Simulation summary

With r²SCAN, we obtain for Zr substituting for Si in low quartz (silica) (q = 0) (remark: such values missed their lab check; the frozen core may make Si's shifts 10 to 20% too large) an initial-state Si 2p binding-energy shift from the perfect crystal (one atom 3.2 Å from the defect's centre) of -0.22 eV and an initial-state Si 2p binding-energy shift from the perfect crystal (mean over 3 atoms 3.3 Å from the defect's centre) of -0.26 eV.
Calculations on N on Si's site next to interstitial O in diamond cubic Si (Fd-3m) (charge -1) with r²SCAN (remark: such values missed their lab check; one k-point can split like atoms by about 0.3 eV; the frozen core may make Si's shifts 10 to 20% too large) yield an initial-state Si 2p binding-energy shift from the perfect crystal (one atom 4.2 Å from the defect's centre) of -0.39 eV, an initial-state Si 2p binding-energy shift from the perfect crystal (one atom 4.4 Å from the defect's centre) of -0.48 eV, an initial-state Si 2p binding-energy shift from the perfect crystal (one atom 4.7 Å from the defect's centre) of -0.24 eV, an initial-state Si 2p binding-energy shift from the perfect crystal (one atom 4.9 Å from the defect's centre, the lower in value of 2 sorts there) of -0.51 eV and an initial-state Si 2p binding-energy shift from the perfect crystal (one atom 4.9 Å from the defect's centre, the higher in value of 2 sorts there) of -0.16 eV.
With r²SCAN, we obtain for C substituting for Si paired with C substituting for N in β-silicon nitride (net charge -3, at the N lattice position having 3 Si atoms 1.73 to 1.74 Å away) (remark: such values missed their lab check; the frozen core may make Si's shifts 10 to 20% too large) an initial-state Si 2p binding-energy shift from the perfect crystal (one atom 2.4 Å from the defect's centre, the lower in value of 2 sorts there) of -2.04 eV, an initial-state Si 2p binding-energy shift from the perfect crystal (one atom 2.4 Å from the defect's centre, the higher in value of 2 sorts there) of -1.97 eV, an initial-state Si 2p binding-energy shift from the perfect crystal (one atom 2.6 Å from the defect's centre) of -1.56 eV, an initial-state Si 2p binding-energy shift from the perfect crystal (one atom 2.7 Å from the defect's centre) of -1.12 eV, an initial-state Si 2p binding-energy shift from the perfect crystal (one atom 3.2 Å from the defect's centre) of -2.26 eV and an initial-state Si 2p binding-energy shift from the perfect crystal (one atom 3.3 Å from the defect's centre) of -1.09 eV.
Calculations on an interstitial O atom paired with O substituting for C in 4H-silicon carbide (4H structure, charge state +2, at the carbon site coordinated by 4 silicon atoms at 1.88 to 1.90 Å) with r²SCAN (remark: such values missed their lab check; the frozen core may make Si's shifts 10 to 20% too large) yield an initial-state Si 2p binding-energy shift from the perfect crystal (one atom 1.3 Å from the defect's centre) of 1.85 eV, an initial-state Si 2p binding-energy shift from the perfect crystal (one atom 2.2 Å from the defect's centre) of 1.85 eV, an initial-state Si 2p binding-energy shift from the perfect crystal (mean over 2 atoms 2.5 Å from the defect's centre) of 1.58 eV, an initial-state Si 2p binding-energy shift from the perfect crystal (one atom 3.2 Å from the defect's centre) of 0.49 eV and an initial-state Si 2p binding-energy shift from the perfect crystal (one atom 3.3 Å from the defect's centre) of 0.50 eV.